| compound | case | method | remark | result |
|---|---|---|---|---|
| Si/Ti-terminated (131) surface of C54-structured TiSi2 containing one Ru-on-Si point defect at a depth of 0.5 Å | a < b < c setting, Ru relaxes off-site | BEEF-vdW on rescaled rev-vdW-DF2 geometries | the same calculation in rev-vdW-DF2 missed its lab check on pure metals; a host atom moved far off its site | substitution energy of Ru for Si relative to bulk Ru and bulk Si 0.37 eV; energy of segregation from the corresponding site 4.6 Å deep to this site (negative if favorable) -1.01 eV |
| one substitutional Zn in the first layer of Ni(100) in its ferromagnetic state | - | RPBE on rescaled rev-vdW-DF2 geometries | the same calculation in rev-vdW-DF2 missed its lab check on pure metals | E_sub (Zn from Zn(s), Ni to FM Ni(s)) -0.90 eV; energy of segregation from the corresponding site 5.2 Å deep to this site (negative if favorable) -0.50 eV |
| Zn in place of one Si atom in the top plane of the Si/Ti-terminated TiSi(210) surface | axes b < c < a | BEEF-vdW on rescaled rev-vdW-DF2 geometries | the same calculation in rev-vdW-DF2 missed its lab check on pure metals | substitution energy of Zn for Si relative to bulk Zn and bulk Si 1.45 eV; energy of segregation from the corresponding site 5.0 Å deep to this site (negative if favorable) 0.18 eV |
| In_Si in tetragonal MoSi2(110) (Mo/Si termination, site depth 4.5 Å) | - | RPBE on rescaled rev-vdW-DF2 geometries | the same calculation in rev-vdW-DF2 missed its lab check on pure metals | formation energy of substitutional In at the Si site relative to InH3(g) − 3/2 H2(g) and Si(s) 0.77 eV |
| Sc-substituted Mo(100) (one host atom replaced in the top layer) | - | RPBE on rescaled rev-vdW-DF2 geometries | the same calculation in rev-vdW-DF2 missed its lab check on pure metals; run without spin, though it may be magnetic | substitution energy of Sc for Mo relative to bulk Sc and bulk Mo -1.58 eV; energy of segregation from the corresponding site 4.6 Å deep to this site (negative if favorable) -2.07 eV |
| RuAl(110) slab with one Ag atom substituted at the Ru site 4.2 Å below its Al/Ru-terminated surface | - | BEEF-vdW on rescaled rev-vdW-DF2 geometries | the same calculation in rev-vdW-DF2 missed its lab check on pure metals | substitution energy of Ag for Ru relative to bulk Ag and bulk Ru 0.85 eV |
| Sc-substituted Rh(100) (one host atom replaced in the top layer) | - | RPBE on rescaled rev-vdW-DF2 geometries | the same calculation in rev-vdW-DF2 missed its lab check on pure metals | substitution energy of Sc for Rh relative to bulk Sc and bulk Rh -2.48 eV; energy of segregation from the corresponding site 3.7 Å deep to this site (negative if favorable) -0.66 eV |